{"compound": "Ba6Au3Cu9Zn2As10", "space_group": "No. 1", "system": "intermediate pair", "method": "r2SCAN meta-GGA", "remark": "doubtful", "pair interaction energy (negative = attractive) [eV]": 0.237}
{"compound": "Mn6Al11Tl", "space_group": "P-1", "system": "far pair", "method": "HSE06 hybrid DFT", "remark": "not the ground state; doubtful: it includes the strain energy of another functional's geometry", "pair interaction energy (negative = attractive) [eV]": -0.114}
{"compound": "Hf10MoGe5", "space_group": "Pm", "system": "middle pair", "method": "r²SCAN+SOC", "remark": "doubtful: it includes the strain energy of another functional's geometry", "pair interaction energy (negative = attractive) [eV]": 0.213}
{"compound": "Co6Al5CdSi3", "space_group": "No. 12", "system": "pair in the close arrangement", "method": "OFR2", "remark": "doubtful: it includes the strain energy of another functional's geometry", "pair interaction energy (negative = attractive) [eV]": -0.224}
{"compound": "Hf8Zr2C7N", "space_group": "No. 6", "system": "intermediate pair", "method": "r²SCAN+SOC", "remark": "doubtful: it includes the strain energy of another functional's geometry", "pair interaction energy (negative = attractive) [eV]": 0.038}
{"compound": "Cr7Co", "space_group": "Im-3m", "system": "far pair", "method": "MEAM (force field)", "pair interaction energy (negative = attractive) [eV]": 0.375}
{"compound": "Nb8FeS9", "space_group": "No. 1", "system": "intermediate pair", "method": "HSE06 hybrid DFT", "remark": "doubtful: it includes the strain energy of another functional's geometry", "pair interaction energy (negative = attractive) [eV]": 0.309}
{"compound": "ZnIn5As5Sb", "space_group": "Fmm2", "system": "middle pair", "method": "BEEF-vdW", "remark": "doubtful: it includes the strain energy of another functional's geometry", "pair interaction energy (negative = attractive) [eV]": -0.089}
{"compound": "Mg2Ac4Ni2O11N", "space_group": "No. 123", "system": "intermediate pair", "method": "HSE06 hybrid DFT", "remark": "doubtful: it includes the strain energy of another functional's geometry", "pair interaction energy (negative = attractive) [eV]": -0.089}
{"compound": "CuMo7N8", "space_group": "P3m1", "system": "far pair", "method": "vdW-DF3-opt1", "remark": "doubtful: it includes the strain energy of another functional's geometry", "pair interaction energy (negative = attractive) [eV]": 0.203}
{"compound": "Cd5HgSbSe5", "space_group": "R3", "system": "middle pair", "method": "GGA-PBEsol", "remark": "doubtful: the reference from which the result counts may be unsound", "pair interaction energy (negative = attractive) [eV]": -0.249}
{"compound": "Mg8C8GeN15", "space_group": "No. 160", "system": "pair in the close arrangement", "method": "TM", "remark": "doubtful: it includes the strain energy of another functional's geometry", "pair interaction energy (negative = attractive) [eV]": -2.607}
{"compound": "Ni5SbGe2S8", "space_group": "No. 1", "system": "pair in the close arrangement", "method": "r²SCAN+SOC", "remark": "doubtful: it includes the strain energy of another functional's geometry", "pair interaction energy (negative = attractive) [eV]": -1.096}
{"compound": "Ca3Zr3Te3S2O16", "space_group": "No. 1", "system": "long dopant–dopant distance", "method": "MACE-MPA-0 (machine-learned potential)", "pair interaction energy (negative = attractive) [eV]": 0.146}
{"compound": "Cd2Al7GeAs8S2", "space_group": "No. 160", "system": "intermediate pair", "method": "TM", "remark": "doubtful: it includes the strain energy of another functional's geometry", "pair interaction energy (negative = attractive) [eV]": 0.037}
{"compound": "Ga8TaTe7", "space_group": "No. 6", "system": "intermediate pair", "method": "HSE06+D3(BJ)", "remark": "doubtful: it includes the strain energy of another functional's geometry", "pair interaction energy (negative = attractive) [eV]": -1.012}